First-principles data

optB88-vdW on rev-vdW-DF2 geometries predicts that an ordered monolayer of the thiol C7H8S (R-SH → RS* + H*, R = benzyl, H* on a surface anion) on TiO2(101) (anatase, clean surface) (remark: this kind of calculation missed its lab check; at one density or more, protons moved, so the layer isn't quite the equation's product) has a surface coverage that minimizes the energy per molecule (out of 2.58, 3.45 and 5.17) of 2.58 molecules/nm².

optB88-vdW on rev-vdW-DF2 geometries predicts that an ordered monolayer of the alcohol C4H10O (R-OH → RO* + ½ H2, R = butyl) on pristine (111) facet of Ag (remark: this kind of calculation missed its lab check) has a surface coverage that minimizes the energy per molecule (out of 3.97, 4.63 and 5.56) of 4.63 molecules/nm².

optB88-vdW on rev-vdW-DF2 geometries gives an ordered monolayer of the thiol C8H18S (R-SH → RS* + H*, R = octyl, H* on a surface anion) on bare tetragonal SrTiO3(001), SrO-ended (remark: this kind of calculation missed its lab check; at one density or more, protons moved, so the layer isn't quite the equation's product) a most favorable packing density by energy per molecule (3.3 or 4.95) of 3.30 molecules/nm².

BEEF-vdW on rev-vdW-DF2 geometries predicts that an ordered monolayer of the phosphonic acid C18H39O3P (R-PO(OH)2 → RPO3H* + H*, R = octadecyl, H* on a surface anion) on bare (10-10)-oriented AlN surface (remark: this kind of calculation missed its lab check; at one density or more, protons moved, so the layer isn't quite the equation's product; at one density or more, the molecules pull a cation off the surface, and may etch it) has a surface coverage that minimizes the energy per molecule (out of 2.59, 3.24 and 4.32) of 2.59 molecules/nm².

r2SCAN+rVV10 on rev-vdW-DF2 geometries gives an ordered monolayer of the phosphonic acid C7H9O3P (R-PO(OH)2 → RPO3H* + ½ H2, R = benzyl) on pristine (111) facet of Ir (remark: this kind of calculation missed its lab check) a surface coverage that minimizes the energy per molecule (out of 3.93, 4.49 and 5.24) of 3.93 molecules/nm².

optB88-vdW on rev-vdW-DF2 geometries gives an ordered monolayer of the thiol C18H38S (R-SH → RS* + ½ H2, R = octadecyl) on bare (110)-oriented NiAl surface (remark: this kind of calculation missed its lab check) a most favorable packing density by energy per molecule (3.46 or 4.33) of 3.46 molecules/nm².

r2SCAN+rVV10 on rev-vdW-DF2 geometries gives an ordered monolayer of the silanetriol C7H10O3Si (O-H* + R-Si(OH)3 → O-Si(OH)2R* + H2O, R = benzyl) on α-quartz SiO2(0001) surface with a geminal silanol density of 9.7 nm⁻² (remark: this kind of calculation missed its lab check; the silanes aren't cross-linked; at one density or more, includes a rearrangement of the surface) a most favorable packing density by energy per molecule (3.25 or 4.87) of 4.87 molecules/nm².

r2SCAN+rVV10 on rev-vdW-DF2 geometries predicts that an ordered monolayer of the alcohol C8H18O (R-OH → RO* + ½ H2, R = octyl) on pristine (100) facet of Cu (remark: this kind of calculation missed its lab check) has a surface coverage that minimizes the energy per molecule (out of 3.94, 4.51 and 5.26) of 5.26 molecules/nm².

optB88-vdW on rev-vdW-DF2 geometries gives an ordered monolayer of the alkyne C8H6 (R-C≡CH → RCC* + ½ H2, R = phenyl) on pristine (111) facet of Pt (remark: this kind of calculation missed its lab check; at one density or more, includes a rearrangement of the surface) a surface coverage that minimizes the energy per molecule (out of 3.75, 4.28 and 5) of 5.00 molecules/nm².

rev-vdW-DF2 gives an ordered monolayer of the thiol C18H38S (R-SH → RS* + H*, R = octadecyl, H* on a surface anion) on bare Ga2O3(010) in its β phase (remark: this kind of calculation missed its lab check; at one density or more, includes a rearrangement of the surface) a surface coverage that minimizes the energy per molecule (out of 1.46, 2.91 and 4.37) of 1.46 molecules/nm².

rev-vdW-DF2 gives an ordered monolayer of the carboxylic acid C13H10O2 (R-COOH → RCOO* + H*, R = biphenyl-4-yl, H* on a surface anion) on clean rutile SnO2 (110) surface (remark: this kind of calculation missed its lab check; sensitive to the slab's thickness; at one density or more, not every molecule is bonded to the surface; at one density or more, protons moved, so the layer isn't quite the equation's product) a surface coverage that minimizes the energy per molecule (out of 2.33, 3.11 and 4.66) of 2.33 molecules/nm².

BEEF-vdW on rev-vdW-DF2 geometries predicts that an ordered monolayer of the amine C18H39N (R-NH2 → RNH2*, R = octadecyl) on pristine (110) facet of Ta (remark: this kind of calculation missed its lab check) has a surface coverage that minimizes the energy per molecule (out of 3.72, 4.35 and 5.21) of 4.35 molecules/nm².

rev-vdW-DF2 predicts that an ordered monolayer of the phosphonic acid C18H39O3P (R-PO(OH)2 → RPO3H* + ½ H2, R = octadecyl) on bare TiN(100) (remark: this kind of calculation missed its lab check) has a surface coverage that minimizes the energy per molecule (out of 3.2, 3.74 and 4.48) of 4.48 molecules/nm².

optB88-vdW on rev-vdW-DF2 geometries predicts that an ordered monolayer of the thiol C8H18S (R-SH → RS* + ½ H2, R = octyl) on bare Mo2N(001) in its β phase (remark: this kind of calculation missed its lab check; r2SCAN+rVV10's magnetism here may be an artefact) has a most favorable packing density by energy per molecule (3.69 or 5.54) of 3.69 molecules/nm².

BEEF-vdW on rev-vdW-DF2 geometries gives an ordered monolayer of the sulfonic acid C6H6O3S (R-SO3H → RSO3* + H*, R = phenyl, H* on a surface anion) on pristine α-Al2O3(1-102) (remark: this kind of calculation missed its lab check) a most favorable packing density by energy per molecule (2.74 or 4.11) of 2.74 molecules/nm².

BEEF-vdW on rev-vdW-DF2 geometries predicts that an ordered monolayer of the thiol C18H38S (R-SH → RS* + ½ H2, R = octadecyl) on bare ZrN(100) (remark: this kind of calculation missed its lab check) has a surface coverage that minimizes the energy per molecule (out of 3.18, 3.82 and 4.77) of 4.77 molecules/nm².

rev-vdW-DF2 predicts that an ordered monolayer of the carboxylic acid C7HF5O2 (R-COOH → RCOO* + ½ H2, R = pentafluorophenyl) on bare Rh(111) (remark: this kind of calculation missed its lab check) has a surface coverage that minimizes the energy per molecule (out of 2.68, 3.22 and 4.02) of 4.02 molecules/nm².

BEEF-vdW on rev-vdW-DF2 geometries predicts that an ordered monolayer of the alkene C20H40 (C-H* + R-CH=CH2 → C-CH2CH2R*, R = octadecyl) on H-terminated diamond(111), with one H on each top C atom (remark: this kind of calculation missed its lab check) has a surface coverage that minimizes the energy per molecule (out of 3.65, 4.56 and 5.21) of 3.65 molecules/nm².

BEEF-vdW on rev-vdW-DF2 geometries gives an ordered monolayer of the amine C12H27N (R-NH2 → RNH2*, R = dodecyl) on clean rutile GeO2 (110) surface (remark: this kind of calculation missed its lab check; sensitive to the slab's thickness; at one density or more, not every molecule is bonded to the surface) a surface coverage that minimizes the energy per molecule (out of 2.8, 3.74 and 4.2) of 2.80 molecules/nm².

rev-vdW-DF2 predicts that an ordered monolayer of the aminosilane C16H37NSi (O-H* + R-SiMe2(NMe2) → O-SiMe2R* + HNMe2, R = dodecyl) on hydroxylated wurtzite ZnO(0001), with 5.6 bridging OH per nm² (remark: this kind of calculation missed its lab check; the polar slab has an unscreened field) has a most favorable packing density by energy per molecule (2.22 or 2.77) of 2.77 molecules/nm².

optB88-vdW on rev-vdW-DF2 geometries predicts that an ordered monolayer of the sulfonic acid C12H26O3S (R-SO3H → RSO3* + H*, R = dodecyl, H* on a surface anion) on bare (10-10)-oriented GaN surface (remark: this kind of calculation missed its lab check) has a surface coverage that minimizes the energy per molecule (out of 2.43, 3.04 and 4.06) of 3.04 molecules/nm².

r2SCAN+rVV10 on rev-vdW-DF2 geometries predicts that an ordered monolayer of the thiol C4H10S (R-SH → RS* + ½ H2, R = butyl) on pristine (110) facet of Nb (remark: this kind of calculation missed its lab check) has a surface coverage that minimizes the energy per molecule (out of 3.72, 4.34 and 5.21) of 3.72 molecules/nm².

rev-vdW-DF2 predicts that an ordered monolayer of the carboxylic acid C13H23F3O2 (R-COOH → RCOO* + ½ H2, R = 12,12,12-trifluorododecyl) on bare W(110) (remark: this kind of calculation missed its lab check; at one density or more, a carboxylate has bent over, and binds through its carbon too) has a surface coverage that minimizes the energy per molecule (out of 3.54, 4.04 and 4.72) of 3.54 molecules/nm².

r2SCAN+rVV10 on rev-vdW-DF2 geometries gives an ordered monolayer of the phosphonic acid C12H11O3P (R-PO(OH)2 → RPO3H* + ½ H2, R = biphenyl-4-yl) on bare Co(0001) (remark: this kind of calculation missed its lab check) a surface coverage that minimizes the energy per molecule (out of 3.17, 3.81 and 4.76) of 3.17 molecules/nm².